First-principles data

compound	case	functional	remark	result
bare Cu(111)	band of the bend of CH bonded to two C and Cu (mixed with the bend of CH bonded to two C and Ru; the 6th highest in wavenumber of 8 such; one mode per cell) at the reacting site after the step RuCp2 → Ru(C5H5)* + C5H5*, 0.9 nm² cell	PBEsol	not checked against measurements; the product may have lower forms	IR intensity per cell from the dynamic dipole normal to the surface 0.1 km/mol
β-Si3N4(0001) with 6.0 NH2 and 6.0 NH per nm²	band of the antisymmetric N-H stretch of NH2 bonded to Hf (the higher in wavenumber of 2 such; one mode per cell) at the reacting site after the step N-H* + N-Hf(NH2)3* → (N)2Hf(NH2)2* + NH3 (earlier: HfCl4 binds at N-H and loses Cl as HCl, then NH3 replaces the grafted group's Cl with NH2, releasing HCl (three times)), 1.5 nm² cell	rev-vdW-DF2	not checked against measurements; the product may have lower forms	IR intensity per cell from the dynamic dipole normal to the surface 0.3 km/mol
(OH + H)/Ge(100)-(2×1) with one pair on every dimer and all pairs oriented alike along the row	band of the rock of CH3 bonded to C (mixed with the rock of CH2 bonded to C and N; the lower in wavenumber of 2 such; one mode per cell) at the reacting site after the step O-H* + Hf(NEtMe)4 → O-Hf(NEtMe)3* + HNEtMe, 1.3 nm² cell	PBEsol	not checked against measurements; the product may have lower forms	IR intensity per cell from the dynamic dipole normal to the surface 0.0 km/mol
clean Ta(110)	band of the bend of CH bonded to two C and Ru (mixed with the C-C stretch of CH bonded to two C and Ru; the 3rd highest in wavenumber of 6 such; 2 modes per cell) at the reacting site after the step RuCp2 → Ru(C5H5)* + C5H5*, 1.2 nm² cell	r2SCAN+rVV10	not checked against measurements; the product may have lower forms	IR intensity per cell from the dynamic dipole normal to the surface 0.1 km/mol
amorphous InGaZnO4 surface with 6.9 OH groups per nm²	band of the bend of OH bonded to Si (one mode per cell) at the reacting site after the step O-SiH3* + H2O → O-SiH2(OH)* + H2 (earlier: SiH3(NiPr2) binds at O-H and loses NiPr2 as HNiPr2), 1.2 nm² cell	PBEsol	not checked against measurements; one small patch, and a learned potential made the glass; the product may have lower forms	IR intensity per cell from the dynamic dipole normal to the surface 1.8 km/mol
α-cristobalite SiO2(101) surface with 4.9 single silanol groups per nm²	band of the O-H stretch of weakly hydrogen-bonded OH bonded to Si (the lower in wavenumber of 2 such; one mode per cell) at the reacting site after the step O-H* + BCl3 → O-BCl2* + HCl, 1.6 nm² cell	PBEsol	not checked against measurements; the product may have lower forms	IR intensity per cell from the dynamic dipole normal to the surface 160 km/mol
clean Ru(0001)	band of the antisymmetric deformation of CH3 bonded to C (the higher in wavenumber of 2 such; 3 modes per cell) at the reacting site after the step AlMe2(OiPr) → AlMe(OiPr)* + Me*, 1.0 nm² cell	rev-vdW-DF2	not checked against measurements; the product may have lower forms	IR intensity per cell from the dynamic dipole normal to the surface 3.5 km/mol
hydroxylated monoclinic HfO2(-111) with terminal and bridging OH densities of 2.3 and 2.3 nm⁻² respectively	band of the bend of OH bonded to two Hf (the lower in wavenumber of 2 such; 2 modes per cell) at the reacting site before the step O-H* + ZrCl4 → O-ZrCl3* + HCl, 1.3 nm² cell	PBEsol	not checked against measurements	IR intensity per cell from the dynamic dipole normal to the surface 43 km/mol
OH-functionalized 4H-SiC(0001) with one group per top-layer Si atom	band of the antisymmetric Hf-N stretch of N bonded to two C and Hf (mixed with the skeletal bend at N bonded to two C and Hf; rock of CH3 bonded to N; one mode per cell) at the reacting site after the step O-H* + Hf(NMe2)4 → O-Hf(NMe2)3* + HNMe2, 1.0 nm² cell	rev-vdW-DF2	not checked against measurements; an idealized termination; the product may have lower forms; less sure, as it couples to atoms that were held	IR intensity per cell from the dynamic dipole normal to the surface 0.8 km/mol
zinc-blende ZnS(110) slab bearing two intact H2S, one SH and one H for every three surface Zn atoms	band of the rock of SH2 bonded to Zn (mixed with the wag of SH2 bonded to Zn; the higher in wavenumber of 2 such; one mode per cell) at the reacting site after the step S-H* + HfCl4 → S-HfCl3* + HCl, 1.2 nm² cell	rev-vdW-DF2	not checked against measurements; the product may have lower forms	IR intensity per cell from the dynamic dipole normal to the surface 0.1 km/mol
clean Rh(111)	band of the bend of CH bonded to two C and Rh (mixed with the C-C stretch of CH bonded to two C and Rh; the highest in wavenumber of 6 such; 2 modes per cell) at the reacting site after the step RuCp2 → Ru(C5H5)* + C5H5*, 1.0 nm² cell	r2SCAN+rVV10	not checked against measurements; the product may have lower forms	IR intensity per cell from the dynamic dipole normal to the surface 0.0 km/mol
Si(001)-(2×1) slab with the remaining surface sites passivated by hydrogen	band of the Si-O stretch of OH bonded to Si (mixed with the bend of OH bonded to Si; motion of the slab's own bonds; the higher in wavenumber of 2 such; one mode per cell) at the reacting site after the step H2O(g) → OH* + H* (at the two atoms of one dimer (bare Si and bare Ge)), 2.4 nm² cell	PBEsol	not checked against measurements; the product may have lower forms; rough, from few k-points	infrared band strength per cell, summed over the two in-plane axes 26 km/mol
hydroxylated α-Al2O3(0001) slab bearing 15.3 bridging OH per square nanometer of surface	band of the wag of CH2 bonded to C and Zn (mixed with the rock of CH3 bonded to C; one mode per cell) at the reacting site after the step O-SiMe3* + ZnEt2 → O-ZnEt* + SiMe3Et (earlier: SiMe3(NMe2) binds at O-H and loses NMe2 as HNMe2), 1.4 nm² cell	rev-vdW-DF2	not checked against measurements; the product may have lower forms	IR intensity per cell from the dynamic dipole normal to the surface 0.2 km/mol
clean W(110)	band of the skeletal bend at C bonded to three C and Ru (the 2nd highest in wavenumber of 3 such; 2 modes per cell) at the reacting site after the step Ru(dmbd)(CO)3 → Ru(dmbd)(CO)2* + CO* (dmbd = 2,3-dimethylbutadiene), 1.1 nm² cell	r2SCAN+rVV10	not checked against measurements; the product may have lower forms	IR intensity per cell from the dynamic dipole normal to the surface 0.2 km/mol
bare Ir(111)	band of the up-and-down vibration of H bonded to three Ir (one mode per cell) at the reacting site after the step Ru(EtCp)2 → C14H17Ru* + H* (Ru(EtCp)2 dissociates at a C-H bond of an ethyl's CH3), 1.0 nm² cell	rev-vdW-DF2	not checked against measurements; the product may have lower forms	IR intensity per cell from the dynamic dipole normal to the surface 0.0 km/mol
TiN(111) with the next N layer sites fully taken by O and one third of the O capped with H	band of the rock of CH3 bonded to Si (mixed with the antisymmetric Si-C stretch of CH3 bonded to Si; the 2nd highest in wavenumber of 3 such; 2 modes per cell) at the reacting site after the step O-H* + SiMe3(NMe2) → O-SiMe3* + HNMe2, 0.9 nm² cell	rev-vdW-DF2	not checked against measurements; an idealized termination; the product may have lower forms	IR intensity per cell from the dynamic dipole normal to the surface 0.0 km/mol